{"formula": "Na2TiS3", "sg": "C2/m", "xc": "HSE", "theoretical min. direct gap [eV]": 2.27}
{"formula": "triclinic Li2Fe3O5", "sg": "P1, #1", "xc": "r²SCAN+U", "maximum local magnetic moment [Bohr magnetons]": 3.99, "FM stabilisation energy against the most favourable competing order [meV per magnetic atom]": -22}
{"formula": "NaBaPdH3", "sg": "P63/mmc", "xc": "GGA-PBE", "volume [Å^3/atom]": 16.4}
{"formula": "rhombohedral CdSc(CO3)2", "sg": "R-3, #148", "xc": "r²SCAN", "theoretical bandgap energy [eV]": 0.13}
{"formula": "orthorhombic CaCu2Ga", "sg": "Pmma, #51", "xc": "r²SCAN", "volume [Å^3/atom]": 17.5}
{"formula": "monoclinic Sr3Al2P4", "sg": "C2/c, #15", "xc": "r²SCAN", "net magnetic moment μ [Bohr magnetons per atom]": 0.00}
{"formula": "TaCBr", "sg": "P3m1", "xc": "r²SCAN+rVV10", "crystal density [g/cm³]": 8.02, "formation energy with respect to competing phases [meV per atom]": 630, "cohesive energy per atom [eV atom⁻¹]": 6.02}
{"formula": "Sr2Pb", "sg": "Pnma", "xc": "HSE", "theoretical min. direct gap [eV]": 0.28}
{"formula": "orthorhombic NaAlTe2", "sg": "Pna2_1, #33", "xc": "HSEsol", "formation energy from the elements [eV atom⁻¹]": -0.79}
{"formula": "LiMnP", "sg": "P4/nmm", "xc": "r²SCAN+rVV10", "formation energy from the elements [eV atom⁻¹]": -0.57}
{"formula": "ZrTc2", "sg": "P63/mmc", "xc": "r²SCAN", "net magnetic moment μ [Bohr magnetons per atom]": 0.00}
{"formula": "hexagonal Eu2Ga3Ge", "sg": "P6/mmm, #191", "xc": "r²SCAN", "shear modulus of elasticity [GPa]": 46.2, "tensile modulus [GPa]": 109}
{"formula": "WMoB", "sg": "Cmcm", "xc": "r²SCAN", "net magnetic moment μ [Bohr magnetons per atom]": 0.00}
{"formula": "triclinic CuNbBr4Cl2", "sg": "P1, #1", "xc": "r²SCAN+D4", "net magnetic moment μ [Bohr magnetons per atom]": 0.00}
{"formula": "monoclinic MnFeO3", "sg": "Cc, #9", "case": "start: r²SCAN", "xc": "spin-polarised G₀W₀@r²SCAN", "energy of the lowest unoccupied d state above the CBM (G0W0 from r2SCAN) [eV]": 0.00}
{"formula": "Ir2S2BrCl", "sg": "Pmm2", "xc": "r²SCAN+rVV10", "theoretical bandgap energy [eV]": 0.32}
{"formula": "monoclinic FeCrO(PO4)", "sg": "C2/c, #15", "xc": "r²SCAN+U", "crystal density [g/cm³]": 4.12, "formation energy with respect to competing phases [meV per atom]": 5}
{"formula": "tetragonal TaIr5BeP", "sg": "P4/mmm, #123", "xc": "r²SCAN", "crystal density [g/cm³]": 18.51, "formation energy with respect to competing phases [meV per atom]": 78, "cohesive energy per atom [eV atom⁻¹]": 6.95, "density of states at the Fermi level [per eV per atom]": 0.34}
{"formula": "monoclinic MgHf2TaN5", "sg": "Cm, #8", "xc": "r²SCAN+rVV10", "theoretical bandgap energy [eV]": 2.24}
{"formula": "tetragonal LiUHf2N4", "sg": "I4/mmm, #139", "xc": "r²SCAN", "volume [Å^3/atom]": 12.0}
{"formula": "monoclinic Co2WCl7", "sg": "P2/c, #13", "xc": "r²SCAN+U", "maximum local magnetic moment [Bohr magnetons]": 2.68}
{"formula": "orthorhombic Cs2S2", "sg": "Immm, #71", "xc": "G₀W₀@r²SCAN", "theoretical Eg,dir − Eg (G0W0, no excitonic effects) [eV]": 0.20}
{"formula": "cubic Zr3AlO", "sg": "Pm-3m, #221", "xc": "r²SCAN", "crystal density [g/cm³]": 6.02, "formation energy with respect to competing phases [meV per atom]": 156, "cohesive energy per atom [eV atom⁻¹]": 5.97, "density of states at the Fermi level [per eV per atom]": 1.01}
{"formula": "trigonal Ac2S3", "sg": "P-3m1, #164", "xc": "HSE", "theoretical min. direct gap [eV]": 3.60}